Simulation summary

Formula; Case; Method; Remark; Result
NbF₅-adsorbed α-cristobalite SiO₂ (101) surface, 4.9 single silanol groups/nm²; not dissociated, surface concentration 0.61E14 cm-2; ωB97M-V//r2SCAN+rVV10; "the same calculation in r2SCAN+rVV10 missed its lab check; counts from the monomer, though the vapour can be largely dimers"; electronic adsorption energy ΔE_ads, exothermic negative -1.22 eV
reaction of [Pb(H₂O)₆]²⁺ with HO₂⁻ in water to give [Pb(HO₂)(H₂O)₅]⁺ and H₂O; ligand, in any protonation state: peroxide; ωB97M-V/SMD//B3LYP-D4 with 12 explicit outer waters; "this method missed its lab check; the method's mean absolute error on like measurements is 1.8 log units"; "log10 of the association constant at 25 °C 4.5; standard Gibbs free energy change for the reaction at 25 °C -26.0 kJ/mol"
a shorted capacitor of wurtzite Al0.67Sc0.33N (0001) between Al(111) electrodes; 8 cation planes thick, ordered alloy with zigzag chains of the rarer cation, fcc Al strained to fit the film, abrupt single-domain model, with 1/3 N added for each outermost cation at its top interface, polarized away from the top interface, at the interface that the polarization points away from; r2SCAN+rVV10; "not checked against measurements; an electrode reconstructed"; "d_int (last cation plane of the film to first plane of the electrode) 2.64 Å; corrugation of the electrode plane nearest the film 1.14 Å; areal charge density σ of the nearer electrode half from Bader analysis 14.24 e/nm²; average net Bader charge of the outermost N in the film -2.32 e; signed distance from the film's outermost cation plane to its outermost nitrogen atom (outward positive) 3.01 Å"
polar o-Hf₀.₅Zr₀.₅O₂ with 6.25% of the cations replaced by Al and 1.56% of the O sites left vacant as compensation; zero external stress, one special quasi-random Hf₁₅Zr₁₅Al₂O₆₃ cell, domain-wall-free switching with interchange of the spacer and polar layers; HSE06 on r2SCAN+rVV10 geometries; not checked against measurements; switching barrier Eb 40.6 meV per formula unit
Ru(0001), with a quarter layer of O in hcp hollows (2×2); Mo atom (bonded to O and 4 Cl, and to O of the surface) of intact adsorbed MoOCl4, coverage 0.99 per nm²; PBEsol ΔSCF on r2SCAN+rVV10 geometries; "not checked against measurements; at best metastable, as a reacted form is lower; less sure for a transition metal in a compound"; shift in molybdenum 3d5/2 binding energy, after addition of the substrate's work function before adsorption, from that of molybdenum bonded to O and 4 Cl in MoOCl₄ vapour -4.74 eV
dissociation of adsorbed CN into C* and N* on Mo(111); -; harmonic transition-state theory on optB88-vdW//rev-vdW-DF2; the same calculation in rev-vdW-DF2 missed its lab check on barriers; "log10 of the forward rate coefficient in s⁻¹ at 200 °C 5.0; log10 of the forward rate coefficient in s⁻¹ at 300 °C 6.4; log10 of the forward rate coefficient in s⁻¹ at 400 °C 7.4; lg(k_rev/s⁻¹) at 300 °C, site-normalised, unit coverages 4.5"
polar orthorhombic (Pca21) HfO2 with La on 6.25% of the cation sites and compensating vacancies on 1.56% of the O sites; stress-free, one quasi-random Hf30La2O63 cell; r2SCAN+rVV10; not checked against measurements; "VRH bulk modulus 210 GPa; polycrystalline shear modulus in the Hill approximation 107 GPa"
binding of C₂H₄O₂ to [TiO(OH)₄]²⁻ in water to give [TiO(C₂H₃O₂)(OH)₃(H₂O)]²⁻; ligand, in any protonation state: acetate; PBE0-D3(BJ)/SMD//B3LYP-D4 with no outer waters; not checked against measurements, and ωB97M-V/SMD's mean absolute error on binding constants is 8.1 log units; log K value for the reaction at 25 °C 5.1
Nb (single atom) / free-standing pristine 1L GaSe; -; rev-vdW-DF2 on r2SCAN+rVV10 geometries; the same calculation in r2SCAN+rVV10 missed its lab check; binding energy at the most stable site, relative to the free atom (positive = bound) 4.34 eV
a-Ga₂O₃; hydroxyl's O at interstitial H (charge +1); HSE06 on r2SCAN geometries; "such values missed their lab check; a learned potential made the glass; some sites include a lasting rearrangement of the glass"; "mean magnitude of the ¹⁷O quadrupolar coupling constant C_Q over 16 sites 6.16 MHz; minimum absolute nuclear quadrupole coupling constant C_Q of oxygen-17 among 16 sites 3.15 MHz; maximum magnitude of the ¹⁷O quadrupolar coupling constant C_Q over 16 sites 7.83 MHz; ¹⁷O NQCC (C_Q) magnitude scatter (1σ, N = 16 sites) 1.12 MHz"
neutral Sc atom interacting with a neutral Ti atom in vacuum; lowest-lying state found, unrestricted orbitals; scalar-relativistic r2SCAN; -; "number of excess majority-spin electrons at a distance of 1.1 Å 3; number of excess majority-spin electrons at a distance of 1.2 Å 3; number of excess majority-spin electrons at a distance of 1.3 Å 1; number of excess majority-spin electrons at a distance of 1.4 Å 1; number of excess majority-spin electrons at a distance of 1.5 Å 1; number of excess majority-spin electrons at a distance of 1.6 Å 1"
polar o-phase (Pca21) Hf₀.₅Zr₀.₅O₂ (001) film with 3 layers of metal ions and vacuum on both sides; polar along c, Hf and Zr ordered in alternate layers, positive face carrying 1 extra OH⁻ and negative face 1 extra H⁺ per 26 Å²; r2SCAN+rVV10; not checked against measurements; "avg. O bond length (O CN = 2, negative polar face) 2.00 Å; mean net atomic charge from Bader analysis for oxygen bonded to 2 cations on the face at the negative end of the polarisation -1.24 e; avg. O bond length (O CN = 3, negative polar face) 2.16 Å; mean net atomic charge from Bader analysis for oxygen bonded to 3 cations on the face at the negative end of the polarisation -1.34 e; avg. O bond length (O CN = 4, negative polar face) 2.16 Å; mean net atomic charge from Bader analysis for oxygen bonded to 4 cations on the face at the negative end of the polarisation -1.32 e"
gas-phase dissociative ionization e⁻ + Si(OMe)(OEt) → Si(OMe)⁺ + OEt + 2 e⁻; -; PBE0-D3(BJ)//ωB97X-D3(BJ); "not checked against measurements; a structure keeps a stray imaginary mode"; 0 K thermochemical threshold energy 10.85 eV
first transition state in the aqueous cleavage of the Si-N bond of Si(OH)3-NHSiH3 (a cluster model of silicon nitride) by F⁻; "1 further explicit water, etchant at 1 mol/L, associative path; at this point: Si-F forms"; ωB97M-V/SMD//B3LYP-D4; -; "Wiberg bond order (WBO) of the silicon–nitrogen bond to the leaving group 0.76; IAO-derived charge of the silicon center 1.87 e; intrinsic atomic orbital (IAO) charge of the departing nitrogen -1.20 e; bond order (Wiberg) of the nascent Si–F bond 0.17"
gaseous SiHMe2; name: hydridodimethylsilicon; binary-encounter-Bethe (BEB) theory on Hartree-Fock orbitals with an ωB97M-V threshold; not checked against measurements; "electron-impact total ionization cross section (TICS) at 8 eV 0.0901 Å²; electron-impact total ionization cross section (TICS) at 10 eV 0.482 Å²; electron-impact total ionization cross section (TICS) at 12 eV 0.820 Å²; electron-impact total ionization cross section (TICS) at 15 eV 1.76 Å²; electron-impact total ionization cross section (TICS) at 20 eV 4.10 Å²; electron-impact total ionization cross section (TICS) at 30 eV 7.28 Å²"
Si-Si oxidation in the Si(OH)₃-SiH₃ silicon cluster model by Br₂(aq); +3 explicit H2O, 1 M etchant, 1-step oxidation; PBE0-D3(BJ)/SMD//B3LYP-D4; this method missed its lab check; "Δ‡G at 25 °C (greatest increase from the reactants or any preceding local minimum) 54.9 kJ/mol; log10 k (Eyring, per bond, k in s⁻¹, 25 °C, 1 M etchant) 3.2"
Si(111), with one F on each top Si atom; etch step (*Si)3SiF + NH3(g) → (*Si)3Si(NH2) + HF(g) (NH3 replacing F), 1.15 nm² cell; HSE06-D3(BJ)//r2SCAN+rVV10; r2SCAN+rVV10 missed its lab check on barriers; "barrier height ΔE‡ above the adsorbed pre-reaction complex 0.54 eV; transition-state energy relative to the separated reactants 0.21 eV; reverse energy barrier ΔE‡ relative to an intermediate 0.45 eV; overall energy barrier (largest increase from any state to a subsequent one, including desorption) 0.75 eV"
a-Ga-Zn-O (cation ratio Ga:Zn = 5:1); "Zn atom (bonded to 4 O; 3.64 Å from the defect) at an O vacancy holding one H (charge -1; as H on metal; the missing O was bonded to 3 Ga; nearest metals Ga at 1.3 Å, Ga at 2.0 Å, Ga at 2.4 Å, Ga at 3.0 Å and Ga at 3.5 Å)"; DFT-r2SCAN; "not checked against measurements; a learned potential made the glass; metals trap two of the electrons, and in HSE06 such forms are almost never as stable as charge +1; without the cell's charged background, about 0.2 eV higher per unit of positive charge; with the core hole its sign may differ"; "Zn 1s XPS binding energy shift (initial-state approximation) referenced to the mean of all Zn sites in the defect-free film -0.09 eV; initial-state ΔBE(Zn 1s) vs. the same atom without the defect -0.37 eV"
product complex of the gas-phase oxygen transfer MoO2Cl2 + CO → MoOCl2 + CO2; in the singlet electronic state; ωB97X-D3(BJ); spin-contaminated; "Mo-O internuclear distance for the bond broken in going from reactants to products 2.49 Å; Mo-O Mayer bond order (bond broken by the reaction) 0.12; carbon–oxygen distance for the bond that the reaction forms 1.17 Å; MBO(C–O) for the bond formed during the reaction 1.81"
unmodified rhodium (111); ordered monolayer of the phosphonic acid C12H27O3P (R-PO(OH)2 → RPO3H* + ½ H2, R = dodecyl), 4.02 molecules/nm², 1 per cell; rev-vdW-DF2; -; "count of tail torsion angles in the gauche state 0 per cell; average number of bonds to the surface 2 per molecule; avg. bond length, adsorbate O to substrate Rh 2.13 Å"
rock salt TiN; Si-on-Ti substitution; RPBE; not checked against measurements; diagonal component of the isotropic elastic dipole tensor, P11 = P22 = P33 (positive for lattice expansion) -4.0 eV
InGaZnO₄ (amorphous, 6.9 surface OH per nm²); "surface Zn atom (bonded to 3 O, and to S of the adsorbate; 3.3 Å below the adsorbate-free surface's top heavy atom) beside reacted H2S (split into SH (on Zn) and H (on O)), surface concentration Γ = 0.86 nm⁻²"; HSE06 ΔSCF on r2SCAN+rVV10 geometries; "its lab check passed, but had no case like this; one small patch, and a learned potential made the glass; the surface is metastable, as it has a lower form; other products may be lower"; zinc 2p3/2 core-electron binding energy shift (ΔCEBE) from the same level in the substrate 0.05 eV
amorphous In-Ga-Zn oxide (In:Ga:Zn = 1:1:4); "O atom (bonded to 4 Zn; 2.82 Å from the defect) at an O vacancy holding one H (charge -1; as H on metal; the missing O was bonded to 4 Zn; nearest metals Zn at 1.1 Å, Zn at 1.6 Å, Zn at 2.2 Å, Zn at 3.2 Å and Zn at 3.3 Å)"; LAK on r2SCAN geometries; "such values missed their lab check; a learned potential made the glass; metals trap two of the electrons, and in HSE06 such forms are almost never as stable as charge +1; includes a lasting rearrangement of the glass; the sign means little, as η is near 1"; ¹⁷O quadrupolar coupling constant C_Q 0.81 MHz
the gas-phase protolysis RuOF4 + N2H4 → RuO(NH2NH)F3 + HF; -; PBE0-D3(BJ)//ωB97X-D3(BJ); the same calculation in ωB97M-V missed its lab check on activation energies; H(TS) − H(separated reactants) at 298 K on the singlet (S = 0) surface -78.1 kJ/mol